Simulation summary

| Crystal | Symmetry | Functional | Result |
|---|---|---|---|
| cesium thallium rhodium fluoride (CsTlRhF6) | #149 | r2SCAN shifted to the HSE06 gap | n(589 nm) 0.86 |
| rubidium bismuth fluoride (Rb3BiF7) | #8 | r2SCAN shifted to the HSE06 gap | 589 nm index of refraction with vibration direction nearly normal to (001) 1.49; b-axis refractive index at 589 nm 1.51; n(589 nm) at 9° from the a axis 1.52 |
| C34H22S4 | C2/m | r2SCAN+rVV10 shifted to the HSE06 gap | n(589 nm) 1.67 |
| potassium iron titanium sulfide (KFeTiS3) | #63 | r2SCAN shifted to the HSE06 gap | n(589 nm) 1.96 |